DFT-PBE predicts that Ce2YO3 in P-3m1 has a formation energy per atom of -2.9 eV per atom.
DFT-PBE gives AuPdSn2 in P-3m1 a formation energy per atom of -0.4 eV per atom.
RPBE gives W6PtAl in Pm-3 (remark: doubtful: it includes the strain energy of another functional's geometry) a formation energy per atom of 0.0 eV per atom.
DFT (LDA) predicts that ordered Al1.5Ga0.5O3 in R3 (remark: doubtful: it includes the strain energy of another functional's geometry) has a formation energy per atom of -3.1 eV per atom.
MACE-MPA-0 (machine-learned potential) predicts that lead(II) metasilicate in Pm-3m has a formation energy per atom of -1.9 eV per atom. When PbSiO3 (alamosite, P2/c) is measured, the formation enthalpy is -273.83 kcal/mol, or -2.3749 eV/atom.
SevenNet-l3i5+D3(BJ) (machine-learned potential) gives GaB2Sb3 in Cc a formation energy per atom of 0.3 eV per atom.
rSCAN gives rhombohedral barium titanium oxide in R3m a formation energy per atom of -3.4 eV per atom. When BaTiO3 (P4mm) is measured, the formation enthalpy is -1659.8 kJ/mol (298 K).
WC predicts that BiSb in Fm-3m (remark: doubtful: it includes the strain energy of another functional's geometry) has a formation energy per atom of 0.0 eV per atom.
DFT (LDA) gives Ba3HfSn2O9 in P4/mmm (remark: doubtful: it includes the strain energy of another functional's geometry) a formation energy per atom of -3.0 eV per atom.
DFT-PBEsol gives NiRhAl2 in P4/mmm a formation energy per atom of -0.9 eV per atom.
PBE+D3(BJ) predicts that SbSeS in C2/m has a formation energy per atom of -0.3 eV per atom.
PBE+D3(BJ) gives V2S2SeTe in P3m1 a formation energy per atom of -0.7 eV per atom.